Task: estimate the DFT-PBEsol result for rutile TiO$_{2}$ with 2 Ti replaced by La and 1 oxygen vacancy in a supercell of 8 formula units (lowest-energy configuration found, (110) film under +2% biaxial strain, space group P1, ideal rutile axes with a ≤ b) (remark: not checked against measurements; the rutile cell is partly reconstructed; for one orientation of the dopants; undoped rutile TiO2 comes out much too soft; includes local shifts around the defects).
Answer: average a-axis polar displacement of titanium atoms 0.032 Å, mean Ti polar displacement along the b axis 0.028 Å, site-averaged Ti polar displacement δ$_{c}$ 0.056 Å and ionic contribution to the polarization based on formal charges 9.1 μC/cm2